Computed values

Formula	System	Functional	Remark	net Ru loading per cycle at T = 300 °C [atoms/nm²]	net Ru loading per cycle at T = 400 °C [atoms/nm²]
thermal ALD of Ru on Ru(0001) using Ru(chd)(CO)3 and CH3CH(CH3)OH	doses: 10 Pa for 2 s then 100 Pa for 10 s, with 5 s purges, chd: 1,3-cyclohexadiene	a mean-field microkinetic model on optB88-vdW//rev-vdW-DF2 (worse than guessing on published processes)	this model missed its lab check; the model has no sink for the precursor's carbon, so any that stays limits growth; unlimited, CVD-like growth from an endless supply of gas, with solid C favoured; not yet steady	490	23000